Formula	Case	Method	Remark	Result
the gas-phase dissociative electron attachment e⁻ + HfCpCl2 → HfCpCl⁻ + Cl	-	ωB97M-V//ωB97X-D3(BJ)	not checked against measurements	0 K thermochemical threshold energy 4.56 eV
amorphous Al2O3 with a surface OH density of 7.2 nm⁻²	C atom (in C12H33HfN4; bonded to 3 H and N; one of 4 alike) of reacted Hf(NEtMe)4 (turned into C12H33HfN4 (with H from the slab, on O)), coverage = 0.45/nm2	r²SCAN+rVV10	one small patch, and a learned potential made the glass; the surface is metastable, as it has a lower form; other products may be lower	length of the shortest carbon–hydrogen bond 1.09 Å; largest bond length d(C–H) 1.10 Å; length of the C–N bond 1.45 Å; height above the topmost non-hydrogen atom of the adsorbate-free surface 1.1 Å
amorphous Si3N4 with 4.3 NH2 and 4.3 NH per nm²	reaction [CHO2]* + Hf(NMe2)4 → NMe2* + [CHO2]Hf(NMe2)3 (Hf(NMe2)4 = tetrakis(dimethylamido)hafnium) at a full inhibitor layer of HCOOH (bound by HCOOH + NH2* → CHO2* + NH3; 4.3 per nm²), 1.16 nm² cell	optB88-vdW//r²SCAN+rVV10	not checked against measurements; its edge-sharing tetrahedra may be unusually reactive; one patch of a glass that a learned potential made; other bonds change too; the slab has a lower form	ΔE_rxn (separated reactants → adsorbed products) -2.15 eV; reaction energy including product desorption, relative to the separated reactants -0.47 eV
gas-phase Pt(CH2CHCH2)2 + SiH2Cl2 ligand-exchange product complex before dissociation into Pt(CH2CHCH2)Cl and SiH2ClCH2CHCH2	spin singlet	ωB97M-V//ωB97X-D3(BJ)	not checked against measurements	ΔH_298 with respect to the isolated reactants -41.7 kJ/mol
C solute occupying an interstitial site at a Σ75 (3 -4 0)/(2 -11 10) asymmetric boundary in bcc Mo, θ = 52.2°	stability rank 26 (of 140 sites, from the most stable down) by ML interatomic potential, 0.67 solute atoms per nm² of area	r²SCAN	-	nearest-neighbour C–Mo spacing (minimum) 2.02 Å; Bader charge of the C solute -1.57 e; atomic volume of the C solute (Voronoi) 9.8 Å³
NiSi(111) slab with one As atom substituted at the Si site 2.5 Å below its Ni/Si-terminated surface	b < a < c setting	rev-vdW-DF2	-	height of As relative to the top atomic plane of the clean surface -2.43 Å; off-site relaxation distance of arsenic 0.04 Å; d_min(As–Ni) 2.29 Å; d_min(As–Si) 2.73 Å; AIM atomic charge q_As -0.03 e; maximum displacement of the host atoms 0.10 Å
Ru(0001) surface with a 1/4 ML p(2×2) oxygen adlayer in hcp hollow sites	C atom (in CH3; bonded to 3 H, and to Ru of the surface; one of 2 alike) of reacted GaMe3 (split into CH3Ga (on Ru) and 2 × CH3 (on Ru)), coverage = 0.99/nm2	r²SCAN ΔSCF on r²SCAN+rVV10 geometries	its lab check passed, but had no case like this; other products may be lower	BE(C 1s) relative to the Fermi edge with single-line experimental calibration 282.42 eV
perovskite cell of 8 CaTiO3 units with 6 of its titanium atoms replaced by zirconium	one SQS supercell relaxed to zero stress, P21 symmetry	PBEsol	not checked against measurements	lowest optical phonon frequency at q = 0 (40-atom cell, no non-analytic correction) 70 cm⁻¹; max. optical phonon freq. at Γ (40-atom cell, no NAC) 772 cm⁻¹
CaF2(111)	reaction Ca* + 2 F* + 2 Hhfac(g) → Ca vacancy + Ca(hfac)2(g) + 2 HF(g) at a top Ca atom (originally bonded to 7 F), lateral cell area of 1.52 nm²	rev-vdW-DF2//r²SCAN+rVV10	r2SCAN+rVV10 missed its lab check on which materials etch	overall ΔE per removed atom 4.43 eV
the reaction SiF2I2* → SiFI2* + F* on Si-terminated tetragonal WSi2(112)	-	harmonic transition-state theory on optB88-vdW//rev-vdW-DF2	the same calculation in rev-vdW-DF2 missed its lab check on barriers; the surface itself rearranges; a lower path, on which other bonds change too, may exist	base-10 logarithm of the per-site reverse rate constant in s⁻¹ at 300 °C and unit coverages -5.0
polar orthorhombic (Pca21) Hf0.5Zr0.5O2 with Y on 6.25% of the cation sites and compensating vacancies on 1.56% of the O sites	(001) film at +3% biaxial strain, one quasi-random Hf15Zr15Y2O63 cell, single domain, axis 1 the long one and 3 along the polarization as counted from fluorite	PBEsol	not checked against measurements	piezoelectric coefficient e33 -2.32 C/m2; piezoelectric coefficient e31 -3.70 C/m2; piezoelectric coefficient e32 -2.25 C/m2; piezoelectric coefficient e15 -0.74 C/m2; piezoelectric coefficient e24 0.33 C/m2
amorphous H12Si108 (a-Si:H, 10 at.% H)	one CH4 molecule, energetically preferred site in one glass model, centered 2.53 Å from the nearest atom of the unperturbed network, closest approach H–H at 2.21 Å	r²SCAN on r²SCAN+rVV10 geometries	not checked against measurements; a learned potential made the glass	E(host + dissolved gas) − E(host) − E(free gas) -0.02 eV